Calculated properties

RPBE//rev-vdW-DF2 gives COOH adsorbed on Al/Sc-terminated Al3Sc(111) (remark: the same calculation in rev-vdW-DF2 missed its lab check) a formation energy relative to H₂O(g), CH₄(g) and H₂(g) of 2.06 eV.

r2SCAN meta-GGA gives Cl_O in a-InGaZnO₄ (cooling rate 3 K/ps) (at an O site originally bonded to Ga at 1.84 Å, In at 2.06 Å, In at 2.12 Å, Fermi level at the conduction band minimum, against ½Cl2 and ½O2) (remark: a learned potential made the glass; not checked against measurements; one site in one model) an E_form, charge state +1 of 2.09 eV.

RPBE//rev-vdW-DF2 predicts that Ru(101̄1) with adsorbed SiH₃ (remark: the same calculation in rev-vdW-DF2 missed its lab check; some starts fell apart, so it may be short-lived) has a formation energy with SiH₄(g) and H₂(g) as reference states of -1.98 eV.

r²SCAN+rVV10//rev-vdW-DF2 predicts that SiH adsorbed on Mo(110) precovered with 10.7 F per nm² (1.12 nm² cell) (remark: the same calculation in rev-vdW-DF2 missed its lab check on clean surfaces; the layer rearranges into a higher form than its reference, and a lower one may exist; the layer has a lower arrangement that the search missed) has a formation energy with SiH₄(g) and H₂(g) as reference states of -1.17 eV and a weakening of adsorption relative to the clean surface (positive if weaker) of 0.45 eV.

rev-vdW-DF2 gives Ni(111) with adsorbed CH₃CH(C)NCHCNC (remark: this method missed its lab check) a formation energy relative to CH₄(g), NH₃(g) and H₂(g) of 8.14 eV.

optB88-vdW//rev-vdW-DF2 predicts that CH₃O adsorbed on F-precovered Ir(111) with 13.6 F atoms per nm² (1.03 nm² cell) (remark: the same calculation in rev-vdW-DF2 missed its lab check on clean surfaces) has a formation energy relative to CH₄(g), H₂O(g) and H₂(g) of 0.69 eV and a weakening of adsorption relative to the clean surface (positive if weaker) of -0.38 eV.

RPBE//rev-vdW-DF2 predicts that adsorbed cyclo-C(CH₃)(O)CHCHCHCH on the (111) surface of rhodium (remark: the same calculation in rev-vdW-DF2 missed its lab check) has a formation energy relative to CH₄(g), H₂O(g) and H₂(g) of 7.80 eV.

optB88-vdW//rev-vdW-DF2 gives CH₂N(CH₂)CHC adsorption on Ni-terminated δ-Ni₂Si(100), axes ordered b < a < c (remark: the same calculation in rev-vdW-DF2 missed its lab check) a formation energy relative to CH₄(g), NH₃(g) and H₂(g) of 5.48 eV.

r2SCAN meta-GGA predicts that interstitial H near the interface of amorphous Al2O3 on amorphous SiO2 (1.5 Å into the amorphous SiO2 from interface 2, bonded to 1 O at charge +1, bonded to 1 Al at charge -1, Fermi level at the VBM of amorphous Al2O3, against H2 molecules) (remark: one site in one model; its depth differs with its charge; not checked against measurements) has an E_form(q = -1) of 3.28 eV.

r²SCAN+rVV10//rev-vdW-DF2 predicts that atomic H adsorbed on Al-terminated θ-CuAl2(001) precovered with 4.1 C2H5 per nm² (1.46 nm² cell) (remark: the same calculation in rev-vdW-DF2 missed its lab check on clean surfaces; the surface itself rearranges) has a formation energy with H₂(g) as the reference state of -0.31 eV and a weakening of adsorption relative to the clean surface (positive if weaker) of -0.23 eV.

rev-vdW-DF2 gives HCO adsorbed on the Al-terminated Al₃Ta(110) surface (remark: this method missed its lab check) a formation energy relative to CH₄(g), H₂O(g) and H₂(g) of 1.51 eV.

RPBE//rev-vdW-DF2 gives Ta(HCl)(NH)Cl2 adsorbed on N-terminated ε-TaN(10-11) (remark: the same calculation in rev-vdW-DF2 missed its lab check; some starts fell apart, so it may be short-lived) a formation energy w.r.t. Ta(s) + HCl(g) + NH₃(g) + H₂(g) of -4.40 eV.

r2SCAN meta-GGA predicts that one added water molecule (whole or as two hydroxyls) in amorphous In-Ga oxide (In:Ga = 1:1) (at a site beside a void where it rests at charge 0 as two hydroxyls, with O bonded to Ga at 1.87 Å, In at 2.08 Å, and O bonded to Ga at 2.03 Å, In at 2.17 Å, Fermi level at the conduction band minimum, against water vapour) (remark: a learned potential made the glass; not checked against measurements, and a related check on crystals missed; without dispersion; one site in one model) has an E_form, charge state 0 of -0.87 eV.

HSE06 hybrid DFT gives H interstitial near the amorphous HfO₂/amorphous InGaZn₄O₇ interface (1.8 Å into the amorphous HfO2 from interface 1, bonded to 1 O at charge +1, bonded to 1 Ga + 1 Zn at charge -1, Fermi level at the VBM of amorphous InGaZn4O7, against H2 molecules) (remark: one site in one model; not checked against measurements) an E_form(q = +1) of -2.92 eV.

HSE06 (relaxed in HSE06) gives (O₂)_i in a-InZnO (In:Zn = 1:5) (at a site beside a void where it rests at charge 0 as a triplet O2 molecule, with O bonded to In at 2.62 Å, and O bonded to Zn at 2.44 Å, Fermi level at the conduction band minimum, against O2 gas) (remark: a learned potential made the glass; not checked against measurements, and a related check on crystals missed; without dispersion; one site in one model; includes a lasting rearrangement of the glass) an E_form, charge state -1 of -0.47 eV and an E_form, charge state -2 of -1.02 eV.

rev-vdW-DF2 predicts that star-C4 adsorbed on Si-terminated Mo3Si(110) (star-C4: three bare carbon atoms around a fourth) (remark: this method missed its lab check; the surface itself rearranges) has a formation energy with CH₄(g) and H₂(g) as reference states of 8.26 eV.

r2SCAN meta-GGA predicts that an O₂ molecule at an interstitial site in amorphous InGaZnO with an In:Ga:Zn ratio of 3:1:2 (at a site beside a void where it rests at charge 0 as a triplet O2 molecule, with O bonded to no metal, and O bonded to no metal, Fermi level at the conduction band minimum, against O2 gas) (remark: a learned potential made the glass; not checked against measurements, and a related check on crystals missed; without dispersion; one site in one model) has an E_form, charge state 0 of 1.19 eV.

DD-PBE0 predicts that a substitutional fluorine impurity (F_O) in an amorphous oxide of In and Zn in the atomic ratio 5:1 (at an O site originally bonded to Zn at 1.93 Å, In at 2.10 Å, In at 2.14 Å, Fermi level at the conduction band minimum, against ½F2 and ½O2) (remark: a learned potential made the glass; not checked against measurements; one site in one model) has an E_form, charge state +1 of -1.84 eV.

HISS gives an O₂ molecule at an interstitial site in amorphous InGaZnO with an In:Ga:Zn ratio of 2:1:1 (at a site beside a void where it rests at charge 0 as a triplet O2 molecule, with O bonded to no metal, and O bonded to no metal, Fermi level at the conduction band minimum, against O2 gas) (remark: a learned potential made the glass; not checked against measurements, and a related check on crystals missed; without dispersion; one site in one model) an E_form, charge state 0 of 0.08 eV, an E_form, charge state -1 of -0.43 eV and an E_form, charge state -2 of -0.51 eV.

r²SCAN+rVV10//rev-vdW-DF2 gives Si₂ on the Ru/Si-terminated CsCl-type RuSi(110) surface (remark: the same calculation in rev-vdW-DF2 missed its lab check) a formation energy with SiH₄(g) and H₂(g) as reference states of -0.30 eV.

HSE06 (relaxed in HSE06) predicts that a-In-Ga-Zn-O (In:Ga:Zn = 5:1:6) containing an O_i defect (at a site where it rests at charge 0 as a peroxide ion, with O bonded to Zn at 2.00 Å, In at 2.18 Å, and O bonded to Zn at 2.05 Å, In at 2.20 Å, In at 2.34 Å, Fermi level at the conduction band minimum, against ½O2) (remark: a learned potential made the glass; not checked against measurements, and a related check on crystals missed; one site in one model) has an E_form, charge state 0 of 1.08 eV.

r²SCAN+rVV10//rev-vdW-DF2 predicts that SiCl2CH3 adsorbed on Si-terminated ZrSi2(021) (axes c < a < b) (remark: the same calculation in rev-vdW-DF2 missed its lab check) has a formation energy referenced to gas-phase CH₄, SiH₄, HCl and H₂ of -2.77 eV.

DD-PBE0 predicts that an interstitial O2 molecule in amorphous In-Ga-Zn oxide (In:Ga:Zn = 3:2:1) (at a site beside a void where it rests at charge 0 as a triplet O2 molecule, with O bonded to no metal, and O bonded to no metal, Fermi level at the conduction band minimum, against O2 gas) (remark: a learned potential made the glass; not checked against measurements, and a related check on crystals missed; without dispersion; one site in one model) has an E_form, charge state 0 of 1.35 eV, an E_form, charge state -1 of 0.39 eV and an E_form, charge state -2 of 0.10 eV.

rev-vdW-DF2 predicts that SiClI₂ adsorbed on CoSi₂(110) exposing both Co and Si atoms (remark: this method missed its lab check; some starts fell apart, so it may be short-lived) has a formation energy referenced to gas-phase HCl, SiH₄, HI and H₂ of -3.90 eV.